1. Ni2NbIn (space group Fm-3m): r2SCAN calculated bandgap 0.00 eV
2. stannite Cu2CdSiTe4 (space group I-42m): HSE06 calculated bandgap 1.22 eV
3. IrNb9S20 (space group P-1): r2SCAN+rVV10 calculated bandgap 0.00 eV
4. BaAl2Se4 (space group Cccm): HSE06 calculated bandgap 4.03 eV
5. HfSnTe4 (space group Cmc21): HSE06 calculated bandgap 0.50 eV
6. Pb4Ti3TeO13 (space group R3m): HSE06 calculated bandgap 2.40 eV
7. tetragonal CaWO4: r2SCAN+rVV10 calculated bandgap 4.58 eV
8. langasite-type La3Zn3Ge2SbO14: DD-RSH-CAM with spin-orbit coupling calculated bandgap 6.42 eV
9. BiF3 (space group P-3c1): r2SCAN0 calculated bandgap 8.05 eV
10. La6InSi2 (space group Immm): r2SCAN calculated bandgap 0.00 eV
11. Zn3BeSe4 (space group I-42m): HSE06 calculated bandgap 2.98 eV
12. YNiSb (space group F-43m): HSE06 calculated bandgap 0.44 eV
13. Pb16CuZr12Ti3O48 (space group P1): r2SCAN calculated bandgap 0.00 eV
14. Zr5RuSb2 (space group Pbcn): PBEsol calculated bandgap 0.00 eV
15. Zn2InPN4 (space group Pc): HSE06 calculated bandgap 2.96 eV
16. Pb3TiO5 (space group Pnma): HSE06 calculated bandgap 2.88 eV
17. Ga2Se5 (space group C2): HSE06 calculated bandgap 2.09 eV
18. Al2SnO4 (space group Ama2): HSE06 calculated bandgap 4.68 eV
19. TmBiTe3 (space group R3m): HSE06+D3 (remark: 4f levels left out) calculated bandgap 1.11 eV
20. Pb15Zr16ReO48 (space group Cm): HSE06 calculated bandgap 1.84 eV
21. SrLaAlO4 (space group I4mm): HSE06 calculated bandgap 4.60 eV
22. Cu2MgIn2S5 (space group C222): HSE06 calculated bandgap 1.54 eV
23. Hf7Zr(CN2)16 (space group C2): r2SCANh calculated bandgap 3.73 eV
24. Bi15PdV16O64 (space group Imm2): HSE06 calculated bandgap 2.01 eV
25. wolframite NiWO4: HSE06 calculated bandgap 3.95 eV [measured: band gap 2.97 eV (wolframite)]
26. Mg8Hg3PdS12 (space group P1): HSE06 calculated bandgap 1.56 eV
27. MgHg2Te3 (space group Cc): G0W0 with spin-orbit coupling calculated bandgap 0.97 eV
28. orthorhombic Ni2Si: HSE06 calculated bandgap 0.00 eV [measured: band gap 0 eV (metallic, no gap)]
29. GaV3O8 (space group P21/m): HSE06 calculated bandgap 2.47 eV
30. Ca8Nb7VO24(O2)4 (space group P1), start: HSE06: G0W0 from HSE06 with spin-orbit coupling calculated bandgap 4.20 eV
31. HgSnSe (space group Cmme): HSE06+D3 calculated bandgap 0.00 eV
32. KNbTeO6 (space group P-31c): HSE06 calculated bandgap 3.80 eV